HSE06 + SOC gives holes in rhombohedral cesium germanium bromide (space group R3m) a thermopower at 600 K for a doping level of 1e+18 cm⁻³ of 339 μV/K, a thermopower at 600 K for a doping level of 1e+19 cm⁻³ of 160 μV/K and a thermopower at 600 K for a doping level of 1e+20 cm⁻³ of 54 μV/K. r2SCAN+U and HSE06 predicts that monoclinic lanthanum titanium oxide (LaTi3O7) (space group P21/m) has a centre of the most intense infrared absorption band of 397 cm⁻¹, an IR intensity of the most intense mode of 2216 km/mol, a total IR intensity of 17417 km/mol and a highest infrared-active longitudinal optical mode frequency of 836 cm⁻¹. DFT (r2SCAN) predicts that hexagonal titanium aluminum nitride (Ti2AlN) (space group P63/mmc) has a Drude plasma energy of 3.9 eV, an rms electron speed at EF of 0.41 ×10⁶ m/s, a density of states at the Fermi level for both spins of 0.46 per eV per atom, an Eliashberg coupling constant λ of 0.28, a λtr of 0.29 and a median phonon energy weighted by α_tr²F(ω)/ω of 35 meV. DFT (r2SCAN) gives CaMg2S3 (space group P-3m1) an average phonon frequency of the Ca atoms of 201 cm⁻¹, an average phonon frequency of the Mg atoms of 210 cm⁻¹ and an average phonon frequency of the S atoms of 226 cm⁻¹. r2SCAN+U gives monoclinic sodium chromium fluoride (Na2CrF4) (space group P21/c) (at 300 K) a phonon thermal conductivity (κph) of 1.9 W/m-K, a phonon thermal conductivity of the isotopically pure crystal of 1.9 W/m-K, a lattice thermal conductivity of a polycrystal with 100 nm grains of 1.7 W/m-K, a thermal diffusivity of the lattice of 0.66 mm²/s, a ρc_v of 2.89 MJ/(m³ K) and an anharmonic phonon linewidth as a percentage of phonon frequency (weighted by heat capacity) of 6.8. r2SCAN+U gives MnSc2VO6 (space group P1) (at 300 K) a phonon frequency below which 50% of the heat is carried of 72 cm⁻¹ and a phonon frequency below which 90% of the heat is carried of 182 cm⁻¹. r2SCAN + SOC gives holes in layered perovskite K2MgF4 (remark: The holes are so heavy that they may hop rather than move in bands, which the calculation assumes) a maximum S²σ/τ at 300 K of 8.0 ×10¹⁰ W/(m K² s), a maximum S²σ/τ at 600 K of 12 ×10¹⁰ W/(m K² s) and a maximum S²σ/τ at 900 K of 15 ×10¹⁰ W/(m K² s). DFT (r2SCAN) gives Mg2SeS (space group I-42d) an average on-site force constant of Mg of 105 N/m, an average on-site force constant of Se of 115 N/m and an average on-site force constant of S of 123 N/m. DFT (r2SCAN) gives orthorhombic nickel silicide (Ni5Si) (space group Cmmm) a Ni RMS displacement per axis at 0 K of 0.039 Å and a Si RMS displacement per axis at 0 K of 0.048 Å. DFT (r2SCAN) predicts that monoclinic vanadium dioxyfluoride (space group Cc) (remark: signs depend on the cell's orientation) has an electro-optic coefficient r13 of 10.1 pm/V, an electro-optic coefficient r21 of -9.52 pm/V, an electro-optic coefficient r62 of 6.05 pm/V and an electro-optic coefficient r11 of 4.47 pm/V. DFT (r2SCAN) gives CuAu-ordered Ga2AsP a fixed-lattice dE_VBM/dT at 300 K of 0.13 meV/K, a VBM ZPR (fixed lattice) of 24 meV and a phonon-induced shift of the valence band top at T = 300 K in a fixed cell of 50 meV. r2SCAN+rVV10 predicts that BaCaMgAsP (space group Cmc21) has a square root of the a-axis mean-square displacement of Mg at 298 K of 0.090 Å, a root mean square displacement (RMSD) of Mg along the crystallographic b axis at 298 K of 0.095 Å, an rms displacement of Mg along c at 298 K of 0.113 Å, a square root of the a-axis mean-square displacement of As at 298 K of 0.086 Å, a root mean square displacement (RMSD) of As along the crystallographic b axis at 298 K of 0.091 Å and an rms displacement of As along c at 298 K of 0.091 Å. DFT (r2SCAN) gives luzonite Ga3AlAs4 (space group P-43m) a largest linear electro-optic coefficient of 2.25 pm/V, a maximum electro-optic figure of merit n³r of 77.6 pm/V, a largest electro-optic n³r normalised to the permittivity along the field of 6.16 pm/V and a refractive index (RI) of 3.257. r2SCAN+U predicts that tetragonal cobalt iron fluoride (Co2FeF6) (space group P42/mnm) has an average on-site force constant of Co of 208 N/m, an average on-site force constant of Fe of 194 N/m and an average on-site force constant of F of 113 N/m. DFT (r2SCAN) predicts that ThCr2Si2-type LaCo2Si2 has a vibrational free energy F_vib at T = 50 K of 42 meV/atom, a vibrational free energy F_vib at T = 100 K of 40 meV/atom, a vibrational free energy F_vib at T = 200 K of 26 meV/atom, a vibrational free energy F_vib at T = 298 K of 3 meV/atom, a vibrational free energy F_vib at T = 600 K of -110 meV/atom and a vibrational free energy F_vib at T = 1000 K of -318 meV/atom. HSE06 + SOC predicts that electrons in LaGaTeO6 (space group P-31c) has a thermopower at 600 K for a doping level of 1e+18 cm⁻³ of -504 μV/K, a thermopower at 600 K for a doping level of 1e+19 cm⁻³ of -308 μV/K, a thermopower at 600 K for a doping level of 1e+20 cm⁻³ of -136 μV/K and a thermopower at 600 K for a doping level of 1e+21 cm⁻³ of -35 μV/K.